| Formula | Space group | Case | Functional | Result |
|---|---|---|---|---|
| SnMg5Se4Te2 | P3m1 | - | r2SCAN meta-GGA | harmonic average of the effective mass of holes over crystal directions 1.903 m0 |
| HfZrCN | P4mm | - | optB88-vdW | calculated Eg 0.00 eV |
| In2SnGeO7 | Cm | - | MACE-MPA-0 (machine-learned potential) | average volume per atom 14.3 Å3/atom |
| NiBiNO | P4/nmm | at 6 GPa | N12 | density of states within about 0.2 eV of the Fermi energy 0.244 states/eV per atom |